Relaxed structures from a DFT study of Mn on Si's site at the 90° Shockley partial in Si (Fd-3m)

They can include metastable forms and reference structures, such as a clean host or a free molecule. Learned potentials proposed many of the starting structures, and made any amorphous part.

The defect in the dipole's cell (MnSi575, charge +1, net moment 3.9 μB), relaxed in r2SCAN:
576
Lattice="18.8602 -18.9094 0.0129 21.0645 18.9094 -0.0214 0 0 15.3992" pbc="T T T"
Si 19.64 -16.152 0.034
Si 21.831 -15.354 0.028
Si 15.07 -12.992 0.025
Si 21.734 -12.997 0.017
Si 17.292 -12.202 0.023
Si 23.921 -12.173 0.01
Si 10.552 -9.864 0.022
Si 17.259 -9.835 0.014
Si 19.484 -9.055 0.009
Si 19.513 -6.692 0.004
Si 8.26 -5.887 0.016
Si 15.07 -5.893 0.004
Si 34.746 -3.564 0.047
Si 8.184 -3.514 0.005
Si 15.168 -3.526 0.001
Si 3.676 -2.763 0.032
Si 17.749 -0.402 0.005
Si 20.271 2.75 -0.004
Si 34.01 2.734 0.034
Si 7.344 2.788 0.005
Si 13.75 2.897 0.011
Si 22.524 3.539 -0.006
Si 15.959 3.612 -0.001
Si 36.228 3.552 0.019
Si 29.386 5.793 0.032
Si 16.018 5.949 0.003
Si 22.627 5.899 -0.002
Si 31.619 6.645 0.012
Si 18.228 6.718 -0.002
Si 24.873 6.668 0.001
Si 24.898 9.037 0.004
Si 18.245 9.067 0.006
Si 13.841 9.846 0.016
Si 27.135 9.816 0.018
Si 20.455 9.852 0.001
Si 13.804 12.185 0.044
Si 20.415 12.21 0.007
Si 27.105 12.195 0.008
Si 15.989 12.994 0.019
Si 22.628 12.991 0.005
Si 22.527 15.352 0.01
Si 18.065 16.152 0.026
Si 30.475 -2.74 0.053
Si 3.345 -0.403 0.096
Si 36.579 -0.403 0.069
Si 1.079 0.394 0.053
Si 7.632 0.425 0.08
Si 34.304 0.37 0.092
Si 29.395 3.377 0.054
Mn 29.644 -0.421 0.308
Si 13.354 0.615 0.258
Si 11.14 0.617 1.255
Si 11.719 -3.425 1.808
Si 27.726 -0.582 1.832
Si 23.354 0.382 1.837
Si 10.583 2.868 1.758
Si 18.42 -12.989 1.947
Si 25.025 -12.961 1.922
Si 20.628 -12.205 1.94
Si 13.907 -9.838 1.937
Si 20.588 -9.85 1.932
Si 27.185 -9.818 1.897
Si 22.795 -9.06 1.928
Si 29.405 -9.09 1.915
Si 9.435 -9.044 1.949
Si 16.143 -9.048 1.943
Si 29.389 -6.769 1.913
Si 16.171 -6.675 1.941
Si 22.814 -6.714 1.922
Si 9.435 -6.639 1.936
Si 25.026 -5.952 1.91
Si 18.416 -5.901 1.932
Si 11.687 -5.824 1.872
Si 25.096 -3.614 1.905
Si 18.521 -3.537 1.932
Si 27.301 -2.879 1.907
Si 14.056 -2.699 1.905
Si 20.773 -2.75 1.916
Si 21.07 -0.4 1.897
Si 37.701 0.411 1.949
Si 23.644 2.733 1.901
Si 4.078 2.758 1.943
Si 16.973 2.761 1.928
Si 19.201 3.549 1.922
Si 25.942 3.475 1.896
Si 6.232 3.605 1.909
Si 12.717 3.733 1.916
Si 19.301 5.907 1.923
Si 26.004 5.854 1.911
Si 32.76 5.858 1.94
Si 12.737 6.041 1.923
Si 21.527 6.696 1.921
Si 8.345 6.767 1.858
Si 14.95 6.752 1.926
Si 28.276 9.014 1.94
Si 14.947 9.083 1.935
Si 21.557 9.057 1.926
Si 23.784 9.84 1.926
Si 17.147 9.863 1.928
Si 17.103 12.21 1.934
Si 23.754 12.206 1.931
Si 19.301 12.997 1.932
Si 25.979 13.001 1.933
Si 19.194 15.35 1.935
Si 21.388 16.144 1.932
Si 21.073 18.503 1.944
Si 16.323 -16.138 1.963
Si 18.527 -15.346 1.959
Si 13.927 -12.221 1.953
Si 31.555 -5.924 1.968
Si 31.487 -3.565 2.006
Si 4.831 -3.541 1.959
Si 33.653 -2.762 1.98
Si 7.055 -2.71 1.963
Si 14.533 -0.371 2.005
Si 33.151 -0.44 2.022
Si 4.477 0.41 2.014
Si 16.752 0.405 1.952
Si 30.577 2.594 2.004
Si 32.82 3.473 1.958
Si 28.268 6.609 1.957
Si 6.791 -0.344 2.114
Si 30.757 0.208 2.362
Si 11.235 -0.342 3.464
Si 26.638 0.344 3.689
Si 9.474 3.683 3.694
Si 26.089 -9.075 3.832
Si 26.09 -6.748 3.838
Si 12.792 -6.627 3.829
Si 28.305 -6.043 3.841
Si 21.746 -5.903 3.846
Si 28.319 -3.738 3.834
Si 21.852 -3.545 3.838
Si 24.081 -2.764 3.823
Si 10.658 -2.649 3.756
Si 24.382 -0.415 3.768
Si 34.388 0.397 3.835
Si 27.048 2.676 3.832
Si 13.69 2.786 3.821
Si 20.284 2.751 3.841
Si 22.539 3.535 3.826
Si 15.906 3.56 3.847
Si 15.994 5.915 3.848
Si 22.638 5.9 3.837
Si 9.453 6.008 3.76
Si 18.21 6.696 3.845
Si 24.887 6.672 3.832
Si 11.646 6.777 3.844
Si 18.234 9.049 3.847
Si 11.637 9.098 3.846
Si 24.916 9.051 3.844
Si 19.648 -16.146 3.885
Si 21.837 -15.346 3.88
Si 15.084 -12.986 3.876
Si 21.734 -12.994 3.867
Si 17.304 -12.2 3.873
Si 23.928 -12.198 3.857
Si 10.551 -9.865 3.873
Si 23.888 -9.854 3.851
Si 17.269 -9.836 3.864
Si 19.492 -9.054 3.858
Si 12.78 -9.026 3.854
Si 19.522 -6.693 3.852
Si 15.054 -5.866 3.863
Si 8.322 -5.807 3.869
Si 34.777 -3.57 3.88
Si 15.128 -3.489 3.866
Si 8.308 -3.391 3.861
Si 3.652 -2.77 3.875
Si 17.421 -2.738 3.857
Si 3.33 -0.409 3.885
Si 17.733 -0.388 3.909
Si 36.644 -0.398 3.865
Si 1.096 0.403 3.87
Si 13.434 0.428 3.897
Si 20.008 0.398 3.851
Si 34.033 2.749 3.876
Si 7.299 2.891 3.86
Si 29.399 3.348 3.928
Si 36.247 3.561 3.869
Si 29.389 5.773 3.892
Si 31.621 6.643 3.867
Si 20.445 9.84 3.851
Si 27.156 9.849 3.853
Si 13.844 9.858 3.852
Si 13.814 12.195 3.865
Si 20.408 12.198 3.854
Si 27.148 12.244 3.852
Si 16.003 12.991 3.859
Si 22.618 12.983 3.854
Si 22.512 15.341 3.855
Si 18.092 16.154 3.86
Si 30.452 -2.866 4.006
Si 7.701 0.6 4.13
Si 30.025 -0.602 4.532
Si 9.907 0.605 5.128
Si 27.769 -0.596 5.481
Si 10.45 2.85 5.627
Si 11.708 -3.432 5.741
Si 27.319 -2.875 5.738
Si 23.347 0.393 5.714
Si 25.91 3.504 5.741
Si 12.663 3.586 5.748
Si 8.359 6.745 5.71
Si 16.321 -16.142 5.82
Si 18.526 -15.35 5.814
Si 18.422 -12.99 5.802
Si 25.024 -12.948 5.796
Si 13.948 -12.198 5.798
Si 20.63 -12.204 5.794
Si 13.917 -9.824 5.779
Si 20.591 -9.846 5.786
Si 27.195 -9.832 5.752
Si 22.799 -9.056 5.775
Si 29.401 -9.065 5.783
Si 9.431 -9.046 5.796
Si 16.152 -9.043 5.786
Si 16.18 -6.675 5.778
Si 22.821 -6.707 5.771
Si 29.398 -6.744 5.787
Si 9.432 -6.646 5.792
Si 31.602 -5.991 5.829
Si 18.423 -5.902 5.775
Si 25.033 -5.935 5.76
Si 11.679 -5.83 5.767
Si 4.814 -3.557 5.791
Si 25.104 -3.595 5.754
Si 18.532 -3.542 5.77
Si 33.708 -2.778 5.811
Si 7.025 -2.712 5.778
Si 14.017 -2.692 5.814
Si 20.782 -2.748 5.762
Si 21.093 -0.4 5.758
Si 33.479 -0.41 5.806
Si 4.314 0.403 5.84
Si 16.597 0.412 5.834
Si 37.74 0.41 5.782
Si 23.628 2.745 5.752
Si 4.081 2.769 5.793
Si 16.961 2.757 5.774
Si 19.197 3.543 5.762
Si 32.876 3.52 5.815
Si 6.24 3.625 5.804
Si 12.706 5.932 5.753
Si 19.299 5.904 5.768
Si 25.99 5.875 5.76
Si 32.792 5.891 5.792
Si 28.249 6.636 5.785
Si 14.915 6.713 5.768
Si 21.529 6.686 5.764
Si 21.556 9.049 5.772
Si 28.267 9.03 5.778
Si 14.929 9.058 5.775
Si 17.14 9.832 5.77
Si 23.784 9.827 5.77
Si 17.107 12.178 5.77
Si 23.749 12.194 5.775
Si 19.301 12.989 5.78
Si 25.972 12.986 5.775
Si 19.203 15.346 5.783
Si 21.398 16.144 5.784
Si 21.126 18.511 5.789
Si 31.579 -3.671 5.874
Si 6.524 -0.377 5.892
Si 14.273 -0.331 5.941
Si 30.662 2.661 5.887
Si 31.292 0.365 6.213
Si 9.811 -0.375 7.316
Si 26.781 0.333 7.485
Si 10.405 -2.683 7.6
Si 24.462 -0.41 7.601
Si 27.038 2.69 7.646
Si 9.468 3.672 7.587
Si 9.444 5.994 7.637
Si 19.649 -16.149 7.741
Si 21.838 -15.349 7.732
Si 15.076 -12.99 7.729
Si 21.741 -12.991 7.719
Si 17.297 -12.198 7.726
Si 23.927 -12.163 7.712
Si 10.55 -9.861 7.724
Si 17.263 -9.833 7.716
Si 23.899 -9.82 7.703
Si 12.785 -9.048 7.704
Si 19.488 -9.05 7.71
Si 26.107 -9.04 7.675
Si 12.813 -6.664 7.678
Si 19.518 -6.688 7.705
Si 26.126 -6.7 7.684
Si 8.257 -5.886 7.716
Si 15.068 -5.892 7.704
Si 21.745 -5.9 7.695
Si 28.338 -5.931 7.702
Si 28.386 -3.585 7.703
Si 34.805 -3.628 7.706
Si 8.18 -3.513 7.706
Si 15.167 -3.526 7.7
Si 21.853 -3.54 7.689
Si 3.676 -2.765 7.734
Si 17.441 -2.75 7.694
Si 24.088 -2.751 7.673
Si 17.754 -0.401 7.697
Si 36.738 -0.406 7.724
Si 19.999 0.4 7.667
Si 34.534 0.376 7.711
Si 34.028 2.712 7.746
Si 7.342 2.787 7.706
Si 20.273 2.752 7.689
Si 13.751 2.896 7.709
Si 29.344 3.434 7.725
Si 22.527 3.537 7.68
Si 15.959 3.616 7.696
Si 36.236 3.555 7.73
Si 29.369 5.828 7.712
Si 22.627 5.898 7.691
Si 16.016 5.955 7.696
Si 31.613 6.648 7.71
Si 11.649 6.738 7.674
Si 18.229 6.718 7.695
Si 24.874 6.665 7.69
Si 24.897 9.035 7.699
Si 11.644 9.06 7.678
Si 18.244 9.067 7.701
Si 13.85 9.826 7.712
Si 20.456 9.848 7.699
Si 27.133 9.813 7.708
Si 13.827 12.156 7.739
Si 20.416 12.205 7.706
Si 27.103 12.193 7.704
Si 16.019 12.947 7.698
Si 22.629 12.988 7.705
Si 22.528 15.348 7.711
Si 18.105 16.137 7.713
Si 30.598 -2.852 7.832
Si 3.352 -0.404 7.806
Si 1.094 0.397 7.774
Si 7.625 0.423 7.783
Si 13.355 0.614 7.957
Si 31.16 -0.62 8.366
Si 11.141 0.615 8.953
Si 33.329 -0.606 9.449
Si 11.718 -3.424 9.508
Si 27.591 -0.431 9.529
Si 23.327 0.389 9.531
Si 10.585 2.866 9.458
Si 18.422 -12.989 9.649
Si 25.025 -12.964 9.622
Si 13.897 -12.253 9.649
Si 20.63 -12.2 9.641
Si 13.892 -9.86 9.636
Si 20.595 -9.842 9.632
Si 27.185 -9.825 9.595
Si 16.131 -9.061 9.642
Si 29.403 -9.101 9.611
Si 9.431 -9.042 9.649
Si 22.803 -9.045 9.627
Si 29.396 -6.783 9.61
Si 16.164 -6.684 9.639
Si 22.829 -6.694 9.619
Si 9.434 -6.638 9.636
Si 18.41 -5.905 9.63
Si 25.043 -5.913 9.606
Si 11.685 -5.823 9.572
Si 25.132 -3.561 9.601
Si 18.515 -3.539 9.628
Si 27.346 -2.789 9.621
Si 14.056 -2.698 9.604
Si 20.766 -2.749 9.61
Si 21.054 -0.397 9.593
Si 16.759 0.407 9.647
Si 23.628 2.738 9.6
Si 4.079 2.756 9.647
Si 16.976 2.764 9.625
Si 32.735 3.386 9.648
Si 25.92 3.486 9.593
Si 6.231 3.603 9.61
Si 19.206 3.55 9.621
Si 12.719 3.73 9.614
Si 32.722 5.802 9.632
Si 19.302 5.909 9.623
Si 25.994 5.862 9.611
Si 12.74 6.036 9.621
Si 14.953 6.746 9.627
Si 21.531 6.692 9.62
Si 8.344 6.762 9.556
Si 28.269 9.024 9.637
Si 14.952 9.075 9.639
Si 21.556 9.055 9.628
Si 23.785 9.834 9.627
Si 17.152 9.853 9.63
Si 17.111 12.197 9.639
Si 23.752 12.202 9.634
Si 19.306 12.99 9.635
Si 25.978 12.996 9.634
Si 19.2 15.341 9.641
Si 21.39 16.14 9.638
Si 16.326 -16.146 9.67
Si 18.528 -15.347 9.663
Si 31.59 -6.024 9.699
Si 4.827 -3.545 9.662
Si 33.745 -2.897 9.651
Si 7.052 -2.712 9.665
Si 14.538 -0.37 9.702
Si 4.47 0.407 9.729
Si 37.702 0.402 9.681
Si 30.383 2.653 9.709
Si 28.254 6.625 9.652
Si 21.074 18.5 9.666
Si 31.575 -3.705 9.751
Si 6.786 -0.346 9.821
Si 29.776 0.352 9.934
Si 11.238 -0.342 11.162
Si 26.509 0.371 11.433
Si 9.475 3.679 11.393
Si 23.885 -9.858 11.548
Si 26.085 -9.079 11.525
Si 26.083 -6.753 11.528
Si 19.514 -6.701 11.549
Si 12.791 -6.631 11.527
Si 28.296 -6.052 11.526
Si 21.736 -5.908 11.541
Si 28.317 -3.747 11.521
Si 21.837 -3.551 11.531
Si 24.06 -2.763 11.517
Si 10.658 -2.648 11.456
Si 24.295 -0.408 11.494
Si 36.532 -0.416 11.547
Si 34.211 0.328 11.487
Si 13.693 2.786 11.522
Si 20.284 2.751 11.545
Si 22.54 3.534 11.535
Si 15.91 3.559 11.548
Si 22.638 5.899 11.543
Si 9.453 6.003 11.458
Si 24.887 6.67 11.542
Si 11.647 6.768 11.541
Si 24.915 9.049 11.549
Si 11.639 9.086 11.543
Si 19.645 -16.151 11.589
Si 21.834 -15.349 11.581
Si 15.06 -13.013 11.57
Si 21.732 -12.997 11.566
Si 17.284 -12.216 11.57
Si 23.925 -12.201 11.556
Si 10.547 -9.872 11.569
Si 17.258 -9.85 11.561
Si 19.483 -9.063 11.555
Si 12.774 -9.032 11.552
Si 15.051 -5.868 11.562
Si 8.321 -5.807 11.57
Si 34.796 -3.605 11.61
Si 15.126 -3.49 11.565
Si 8.308 -3.392 11.561
Si 3.647 -2.773 11.581
Si 17.419 -2.738 11.556
Si 3.315 -0.413 11.6
Si 17.732 -0.388 11.611
Si 1.071 0.395 11.599
Si 13.438 0.428 11.596
Si 20.007 0.398 11.557
Si 26.99 2.696 11.553
Si 33.978 2.699 11.554
Si 7.301 2.887 11.56
Si 36.204 3.529 11.557
Si 29.358 5.815 11.607
Si 15.997 5.913 11.553
Si 31.606 6.632 11.562
Si 18.211 6.698 11.55
Si 18.233 9.053 11.558
Si 13.852 9.825 11.572
Si 20.445 9.84 11.555
Si 27.155 9.846 11.56
Si 13.828 12.151 11.603
Si 20.404 12.199 11.564
Si 27.147 12.242 11.554
Si 16.009 12.964 11.574
Si 22.616 12.981 11.559
Si 22.506 15.34 11.564
Si 18.091 16.149 11.566
Si 30.45 -2.882 11.658
Si 29.32 3.418 11.658
Si 7.706 0.597 11.831
Si 29.896 -0.625 12.083
Si 9.912 0.605 12.827
Si 27.709 -0.646 13.152
Si 10.452 2.851 13.327
Si 27.19 -9.837 13.446
Si 25.067 -3.622 13.441
Si 11.709 -3.434 13.44
Si 27.273 -2.923 13.422
Si 12.665 3.586 13.449
Si 8.358 6.741 13.407
Si 16.292 -16.155 13.509
Si 18.505 -15.363 13.507
Si 18.408 -13.002 13.497
Si 25.022 -12.951 13.494
Si 13.93 -12.218 13.493
Si 20.618 -12.215 13.491
Si 20.581 -9.858 13.483
Si 13.908 -9.838 13.475
Si 16.144 -9.053 13.483
Si 22.788 -9.069 13.471
Si 29.398 -9.079 13.475
Si 9.431 -9.05 13.495
Si 29.386 -6.759 13.471
Si 16.175 -6.683 13.476
Si 22.804 -6.722 13.466
Si 9.433 -6.648 13.491
Si 25.013 -5.957 13.451
Si 31.578 -5.979 13.529
Si 18.418 -5.907 13.473
Si 11.68 -5.831 13.465
Si 4.815 -3.558 13.493
Si 18.526 -3.546 13.469
Si 20.776 -2.753 13.461
Si 33.667 -2.788 13.511
Si 7.026 -2.713 13.478
Si 14.018 -2.693 13.514
Si 21.074 -0.404 13.477
Si 33.326 -0.441 13.528
Si 4.319 0.402 13.539
Si 16.597 0.411 13.537
Si 23.32 0.394 13.452
Si 37.609 0.385 13.499
Si 23.621 2.745 13.472
Si 4.081 2.767 13.492
Si 16.962 2.755 13.477
Si 19.198 3.542 13.467
Si 25.903 3.503 13.48
Si 32.835 3.483 13.499
Si 6.24 3.623 13.503
Si 12.707 5.932 13.455
Si 19.3 5.903 13.472
Si 25.988 5.875 13.48
Si 32.769 5.865 13.484
Si 28.246 6.64 13.517
Si 14.918 6.705 13.478
Si 21.53 6.686 13.468
Si 14.932 9.048 13.494
Si 21.557 9.049 13.475
Si 28.265 9.032 13.493
Si 17.136 9.84 13.486
Si 23.784 9.827 13.474
Si 17.098 12.19 13.501
Si 23.749 12.194 13.477
Si 19.292 12.997 13.488
Si 25.972 12.985 13.478
Si 19.187 15.357 13.5
Si 21.384 16.146 13.493
Si 21.045 18.505 13.5
Si 31.523 -3.646 13.57
Si 6.528 -0.378 13.592
Si 14.273 -0.331 13.642
Si 30.609 2.617 13.552
Si 31.101 0.266 13.827
Si 9.816 -0.375 15.013
Si 26.818 0.286 15.216
Si 10.408 -2.683 15.299
Si 24.474 -0.439 15.312
Si 9.469 3.675 15.286
Si 9.443 5.999 15.336
Si 23.888 -9.833 15.4
Si 26.096 -9.059 15.371
Si 12.787 -9.05 15.402
Si 12.814 -6.664 15.376
Si 26.099 -6.726 15.377
Si 28.313 -5.988 15.388
Si 21.74 -5.909 15.395
Si 28.336 -3.658 15.374
Si 21.843 -3.547 15.389
Si 17.442 -2.752 15.396
Si 24.08 -2.776 15.374
Si 19.991 0.399 15.382
Si 27.072 2.657 15.365
Si 11.648 6.743 15.375
Si 11.64 9.066 15.379
